Computed values

wurtzite GaN (space group P63mc), Cr on Ga's site, charge +1, spin 1, about C3v symmetry, nucleus: Ga with 4 N at 1.94 to 1.96 Å, 6.07 Å from the atom with the most spin, mean of 6 alike; r2SCAN on HSE06 geometries; CQ(⁶⁹Ga) 4.41 MHz; net unpaired spin inside the atomic Voronoi polyhedron 0.000 electrons